Compound; Method; Remark; Result; measured
cubic CdTe(110) grown on hexagonal LiO(10-12); r²SCAN+rVV10 with HSE06 band edges; -; "valence offset (film less substrate) 1.48 eV; conduction offset (film less substrate) -1.59 eV"; -
HfO2(001) (Pbca) grown on hexagonal ZnO(10-10); r²SCAN+rVV10 with HSE06 band edges; -; "valence offset (film less substrate) -1.70 eV; conduction offset (film less substrate) 1.79 eV"; the interface of HfO2 with ZnO: conduction band offset 2.29 eV (HfO2's edge is the higher)
P4/nmm ThOS(001) on P-4m2 InGaSb2(001) [zincblende (100)]; r²SCAN+rVV10 with HSE06 band edges; -; "valence offset (film less substrate) -2.13 eV; conduction offset (film less substrate) -0.40 eV"; -
orthorhombic Sr2Nb2O7(010) grown on cubic Ge(110); r²SCAN+rVV10 with HSE06 band edges; -; "valence offset (film less substrate) -3.97 eV; conduction offset (film less substrate) -0.59 eV"; -
P-4m2 InGaAs2(100) [zincblende (110)] on P-4m2 InGaP2(112) [zincblende (110)], fit 4; r²SCAN+rVV10; not checked against measurements; "valence offset (film less substrate) 0.47 eV; conduction offset (film less substrate) -0.68 eV"; -
Immm RbO(001) on Pbam PbZrO3(001); r²SCAN+rVV10 with HSE06 band edges; -; "valence offset (film less substrate) 3.07 eV; conduction offset (film less substrate) 3.04 eV"; -
tetragonal Cu2HgSiTe4(001) grown on cubic MgO(100); r²SCAN+rVV10 with HSE06 band edges; -; "valence offset (film less substrate) 2.61 eV; conduction offset (film less substrate) -3.39 eV"; -
orthorhombic Y3TaO7(100) grown on orthorhombic GeSe(001); r²SCAN+rVV10 with HSE06 band edges; -; "valence offset (film less substrate) -3.63 eV; conduction offset (film less substrate) 0.10 eV"; -
cubic BaSnO3(110) grown on rhombohedral BaTiF6(01-12); r²SCAN+rVV10 with HSE06 band edges; -; "valence offset (film less substrate) 3.44 eV; conduction offset (film less substrate) -0.61 eV"; -
F-43m AlSb(110) on R-3m KErTe2(10-14); r²SCAN+rVV10 with HSE06 band edges; 4f levels left out; "valence offset (film less substrate) 0.47 eV; conduction offset (film less substrate) 0.38 eV"; -
monoclinic Ag2SiS3(001) grown on rhombohedral TlSbTe2(10-14); r²SCAN+rVV10 with HSE06 band edges; -; valence offset (film less substrate) -0.89 eV; -
cubic AlP(111)A grown on rhombohedral RbHoS2(0001); r²SCAN+rVV10 with HSE06 band edges; 4f levels left out; "valence offset (film less substrate) -1.87 eV; conduction offset (film less substrate) -2.76 eV"; -
R-3m Ba2NF(10-14) on I41/amd BaCu2O2(001); r²SCAN+rVV10 with HSE06 band edges; -; "valence offset (film less substrate) 0.72 eV; conduction offset (film less substrate) -0.03 eV"; -
I-42d CdGeAs2(110) on P-4m2 InGaAs2(112) [zincblende (110)], fit 2; r²SCAN+rVV10; not checked against measurements; "valence offset (film less substrate) -0.02 eV; conduction offset (film less substrate) -0.14 eV"; -
cubic ZnTe(110) grown on tetragonal AlInAs2(100) [zincblende (110)], lattice match 3; r²SCAN+rVV10; this method missed its lab check; "valence offset (film less substrate) 0.02 eV; conduction offset (film less substrate) 0.48 eV"; -
Fm-3m Cs2PbCl6(110) on R3m GeTe(11-20); r²SCAN+rVV10 with HSE06 band edges; -; "valence offset (film less substrate) -2.79 eV; conduction offset (film less substrate) -1.08 eV"; -
hexagonal WSe2(0001) grown on monoclinic Ba3P14(011); r²SCAN+rVV10 with HSE06 band edges; -; "valence offset (film less substrate) 0.57 eV; conduction offset (film less substrate) -0.45 eV"; -
orthorhombic CaNb2O6(010) grown on tetragonal Ba2ZrS4(001); r²SCAN+rVV10 with HSE06 band edges; -; "valence offset (film less substrate) -2.17 eV; conduction offset (film less substrate) 1.75 eV"; -
monoclinic ZrSe3(001) grown on cubic RuSi(110); r²SCAN+rVV10 with HSE06 band edges; -; "valence offset (film less substrate) -0.44 eV; conduction offset (film less substrate) -0.19 eV"; -
orthorhombic MgB7(010) grown on tetragonal AlGaAs2(100) [zincblende (110)]; r²SCAN+rVV10 with HSE06 band edges; -; "valence offset (film less substrate) 0.68 eV; conduction offset (film less substrate) 1.08 eV"; -
tetragonal ZnF2(101) grown on rhombohedral MgPSe3(0001); r²SCAN+rVV10 with HSE06 band edges; -; "valence offset (film less substrate) -3.05 eV; conduction offset (film less substrate) 0.10 eV"; -
cubic RbI(100) grown on orthorhombic Sr3P4(110); r²SCAN+rVV10 with HSE06 band edges; -; "valence offset (film less substrate) -3.07 eV; conduction offset (film less substrate) 0.03 eV"; -
monoclinic AlGa3N4(010) [wurtzite (11-20)] grown on tetragonal ZrSiO4(110); r²SCAN+rVV10 with HSE06 band edges; -; "valence offset (film less substrate) 2.47 eV; conduction offset (film less substrate) -0.28 eV"; -
tetragonal BaTiO3(110) grown on trigonal Se(10-10); r²SCAN+rVV10 with HSE06 band edges; -; "valence offset (film less substrate) -1.47 eV; conduction offset (film less substrate) 0.24 eV"; -